formula & symmetry & system & expt. & method & remark & result \\
\hline
TiZrHf$_2$O$_8$ & I$\bar{4}$2m, tetragonal & neutral titanium-on-hafnium antisite, 24-atom host supercell & - & PBEsol & - & mean outward shift of the defect site's first shell of neighbours -0.162 Å; largest shift of a host atom 0.249 Å \\
InGaTe2 & P63mc & sheet, 1 layer & - & r²SCAN+D3(BJ)-ATM & doubtful & mean electron mass 0.30 m_e \\
Al5InN6 & P2/m & neutral Al vacancy (site 2 of 3), 24-atom cell & - & LAK & doubtful: the moment doesn't fit the electron count, so bands are partly filled on this k-mesh & net spin moment of the cell 2.656 μB; largest spin moment on one atom 0.412 μB \\
ZrHfS$_2$Se$_2$ & C2/m, monoclinic & 2D form, 1L & - & LDA & - & ionization energy 5.9 eV \\
GaIn$_2$P$_2$Sb & P3m1, trigonal & - & - & PBE & without LO-TO splitting & top optical phonon 310 cm-1 \\
InAlN2 & P3m1 & (11-20) surface, 8.3 Å film & - & revPBE+D3(BJ) & - & ionization energy 5.2 eV \\
Zn$_2$FeNb(110) surface & P4/mmm, tetragonal & 7.7 Å thick & - & BLYP & - & work function 3.8 eV \\
Ga$_2$In$_4$P$_3$Sb$_2$As & Cm, monoclinic & - & - & MACE-MPA-0 (machine-learned potential) & - & longitudinal speed of sound in a polycrystal 4.171 km/s; transverse speed of sound in a polycrystal 2.207 km/s; elastic Debye temperature 242.2 K \\
cadmium oxide & - & thin film exposing the (110) face, about 8 Å thick, with mercury in place of the outermost cadmium & - & PBEsol & doubtful & work function 5.4 eV \\
WSSe & Imm2 & sheet, 2 layers & - & rev-vdW-DF2 & - & cleavage energy 0.4 J/m2 \\
Bi3SbTe6 & - & neutral Te vacancy (site 5 of 6) in a sheet, 20-atom cell & - & LDA & doubtful & ionization energy 4.9 eV \\
GeSi5N8 & Pm & neutral Kr interstitial, 28-atom cell, from the pure elements & - & r2SCAN & - & defect formation energy 5.0 eV \\
aluminum phosphate(001) surface & P2$_1$, monoclinic & 9.0 Å thick & - & HSE06 & - & calculated smallest direct gap 5.519 eV \\
Ge$_2$SSe$_3$ & - & 2D form & - & r2SCAN & doubtful & work function 5.7 eV \\
Sc2AlN3 & Cmcm & (001) surface, 8.7 Å film & - & PBE & - & ionization energy 3.5 eV \\
jadeite (NaAlSi2O6) & C2/c & - & formation enthalpy -719.87 kcal/mol (jadeite, 298 K) & SevenNet-0 (machine-learned potential) & - & energy of formation -2.8 eV/atom \\